DFT results

## orthorhombic LiSnNO [Pmmn]
DFT-PBEsol results
formation energy per atom: -1.05 eV per atom